[PBE] potassium aurate (KAuO2) (Cmcm), -1% [001] uniaxial strain (remark: doubtful): hole mass (harmonic mean over directions) = 2.549 m_e
[PBEsol] Ba1 Ir1 O4 Sr1 (I4mm), applied [110]–[001] shear of +1.5%: density of states within about 0.2 eV of the Fermi level = 0.533 states/eV per atom, energy relative to the unstrained cell = 0.526 meV/atom, shear stress = 0.785 GPa